At the transition-state theory on HSE06-D3(BJ)//r²SCAN+rVV10 level, the reaction Hf-O-H* + GaMe3 → Hf-O-GaMe2* + CH4 (next cycle's ligand exchange; following O-H* + HfCl4 → O-HfCl3* + HCl and then O-HfCl3* + H2O → O-HfCl2(OH)* + HCl and then O-HfCl2(OH)* + H2O → O-HfCl(OH)2* + HCl and then O-HfCl(OH)2* + H2O → O-Hf(OH)3* + HCl; the grafted Hf is bonded to one O and one OH of the surface) on α-cristobalite SiO2(101) with 4.9 single silanols per nm² (1.63 nm² cell) (remark: r2SCAN+rVV10 missed its lab check on barriers) shows a log10 of the rate of crossing the barrier in s⁻¹ (from the gas at 1 Torr, per free site, 100 °C) of 0.5, a log10 of the rate of crossing the barrier in s⁻¹ (from the gas at 1 Torr, per free site, 200 °C) of 0.3, a log10 of the rate of crossing the barrier in s⁻¹ (from the gas at 1 Torr, per free site, 300 °C) of 0.1, a log10 of the rate of crossing the barrier in s⁻¹ (from the gas at 1 Torr, per free site, 400 °C) of 0.0, a log10 of the rate constant of crossing the barrier in s⁻¹ (from the adsorbed state, 100 °C) of 2.4 and a log10 of the rate constant of crossing the barrier in s⁻¹ (from the adsorbed state, 200 °C) of 4.5. According to transition-state theory on rev-vdW-DF2//r²SCAN+rVV10, RuO4 adsorbed on a full inhibitor layer of butylamine (bound by BuNH2 → C4H10N* + ½ H2; 2.5 per nm²), less one molecule per cell, on bare Ru(0001) (1.57 nm² cell, gas at 10 Pa) (remark: not checked against measurements; a better pose may have been missed; the adsorbed precursor has a lower state, perhaps behind a barrier; with estimated vibrations) has a log10 of the equilibrium fractional coverage by the intact molecule, ignoring reactions (250 °C) of 0.0. According to r2SCAN, an O atom (neighbours Zn at 1.87 Å (which has 4 O), Zn at 1.94 Å (5 O), Zn at 2.01 Å (5 O), Ga at 2.06 Å (4 O); 3.72 Å from the defect) at interstitial H (charge -1; as H on metal; nearest metals Ga at 1.7 Å, In at 2.3 Å, Ga at 2.5 Å, Ga at 2.6 Å and Zn at 3.1 Å) in amorphous phase of InGaZnO4 (270 K/ps quench) (remark: not checked against measurements; a learned potential made the glass; usually not the lowest form at this charge; without the cell's charged background, about 0.2 eV higher per unit of positive charge; with the core hole its sign may differ) has an initial-state O 1s binding-energy shift (relative to its element's mean in the defect-free film) of -0.18 eV and an initial-state O 1s binding-energy shift (relative to the same atom without the defect) of -0.65 eV. According to RPBE on rescaled r²SCAN geometries, N at an interstitial site (N_i) in rhodium (Fm-3m, #225) (energetically preferred site, N with 6 neighboring Rh, referenced to N2 gas) (remark: the same calculation in r2SCAN missed its lab check on heats of solution) has a solution energy (without zero-point energy) of 1.94 eV and a solution energy (with zero-point energy from r2SCAN) of 1.96 eV. According to r²SCAN+rVV10, a free-standing (001) film of 4 cation layers cut from monoclinic (P21/c) Hf0.5Zr0.5O2 (Hf and Zr in alternate planes, with 2 × (O replaced by 2 F) on each face per 27 Å² cell) (remark: not checked against measurements) has a surface energy (mean of both faces, relative to the crystal and free HF and H2O at 0 K) of -0.96 J/m², an energy relative to the bulk monoclinic (P21/c) phase and free HF and H2O at 0 K of -397.2 meV per cation, an energy of the crystal that it was cut from relative to the bulk monoclinic (P21/c) phase of 0.4 meV per cation, an energy change from the bare film (per O replaced by 2 F, taking up HF and giving off H2O, negative if favorable) of -2.366 eV, a magnitude of the difference between its faces' vacuum levels of 0.05 eV and a change in ionisation energy from the bare film (from the bulk band edge, mean of both faces) of 1.73 eV. At the ωB97M(2)//PBE0-D3(BJ) level, the gas-phase reaction Zr(NMe2)(OMe)3 → Zr(NMe2)(OMe)2 + OMe (remark: not checked against measurements) shows a bond dissociation enthalpy at 298 K of 466.6 kJ/mol. According to RPBE on r²SCAN geometries, Al migration by the interstitial mechanism in NbC (Fm-3m) (remark: not checked against measurements; the ideal crystal is unstable in this method) has a migration barrier (in all three dimensions) of 2.34 eV and a solution energy at the highest saddle (against bulk Al) of 9.08 eV. At the r2SCAN level, an O atom (bonded to 3 In; 3.61 Å from the defect) at an O vacancy (charge +2; the missing O was bonded to 4 In; nearest metals In at 2.3 Å, In at 2.3 Å, In at 2.3 Å, In at 2.5 Å and In at 3.3 Å) in amorphous indium-zinc oxide (1:1 In:Zn) (remark: not checked against measurements; a learned potential made the glass; the structure isn't a minimum in HSE06; includes a lasting rearrangement of the glass; without the cell's charged background, about 0.2 eV higher per unit of positive charge; with the core hole its sign may differ) shows an initial-state O 1s binding-energy shift (relative to its element's mean in the defect-free film) of -0.64 eV and an initial-state O 1s binding-energy shift (relative to the same atom without the defect) of -0.39 eV. According to HSE06, In substituting for B in free-standing single-layer h-BN (remark: the conduction band edge is a weakly bound state; such values missed their lab check) has a transition level below conduction band (0/-1) of 2.55 eV. At the PBEsol level, the (20-21)[1-210] symmetric tilt grain boundary in hcp Ti (remark: the same calculation in r2SCAN missed its lab check) shows a grain boundary energy of 0.424 J/m². At the r²SCAN ΔSCF on r²SCAN+rVV10 geometries level, a surface Ga atom (bonded to 3 N, and to N of the adsorbate; level with the adsorbate-free surface's top heavy atom; Ga-N 1.87 to 1.98 Å, Ga-adsorbate N 2.04 Å; one of 2 alike) beside the adsorbed product of the step Hf(NMe2)4 → Hf(NMe2)3* + NMe2* on bare GaN(10-10) (coverage 1.01 per nm²) (remark: its lab check passed, but had no case like this; the product may have lower forms) shows a core-level Ga 2p3/2 binding-energy shift (relative to the substrate's own line) of 0.09 eV, an initial-state part of the Ga 2p3/2 shift (relative to the substrate's own line) of 0.03 eV and a final-state (screening) part of the Ga 2p3/2 shift (relative to the substrate's own line) of 0.06 eV. According to LAK ΔSCF on r²SCAN geometries, a Zn atom (neighbours O at 1.92, 2.00 and 2.02 Å; H at 1.61 Å; nearest metal Zn at 2.88 Å; 1.61 Å from the defect) at interstitial H (charge -1; as H on metal; nearest metals Zn at 1.6 Å, Zn at 1.6 Å, In at 2.7 Å, Zn at 3.1 Å and Zn at 3.2 Å) in amorphous phase of In-Ga-Zn-O with 1:3:6 cation stoichiometry (remark: not checked against measurements; a learned potential made the glass; usually not the lowest form at this charge; includes a lasting rearrangement of the glass; without the cell's charged background, about 0.2 eV higher per unit of positive charge) has a core-level Zn 2p binding-energy shift (relative to its element's mean in the defect-free film) of 0.10 eV.